Computed values

## Ir3ZrY2 [P4/mmm], ε_biax = +2% in the (001) plane
PBEsol results
remark: doubtful
mean density of states in a window of roughly ±0.2 eV centred on E_F: 0.629 states/eV per atom
elastic strain energy: 10.70 meV/atom